Calculated properties

compound & space group & system & functional & result \\
\hline
ScGaN2 & R-3m & on the lattice of ScInN2 & GLLB-SC & calculated smallest direct gap 2.696 eV \\
cadmium chloride (CdCl$_2$) & - & two-dimensional crystal & revTPSS & electron affinity 3.85 eV \\
GaBNAs & P$\bar{6}$m2 & uniaxially strained by -1% along [11$\bar{2}$0] & PBE+D3(BJ) & volume 15.8 Å³/atom \\
LaLuAl2O6 & R32 & on the lattice of LaScAl2O6 & GGA-PBE & mean distance to the nearest neighbour 1.983 Å \\
CuAlW2O8 & P2 & - & SevenNet-0 (machine-learned potential) & lowest optical phonon at the zone centre (negative if imaginary) 87.44 cm⁻¹ \\
ScB$_2$As$_3$ & P$\bar{3}$m1 & - & DFT-LDA & density of states within about 0.4 eV of the Fermi level 0.530 states/eV per atom \\
NiSbTe$_4$ & P2/m & - & RPBE & density of states within about 0.2 eV of the Fermi level 0.586 states/eV per atom \\
Sn2SSe & Pmn21 & - & r²SCAN & calculated band gap 0.83 eV \\
CaAg$_2$CrF$_7$ & Ima2 & - & PBE+U & volume 15.9 Å³/atom \\
HgMnSeTe & P3m1 & - & PBE0 & largest spin moment on one atom 4.513 μB \\
Bi$_2$FeAlO$_6$ & P4/mmm & pressurized to 6 GPa & r²SCAN & magnetic moment 0.22 μB/atom \\
CeCuBi & F$\bar{4}$3m & - & PET-OMat-S (machine-learned potential) & volume 25.9 Å³/atom \\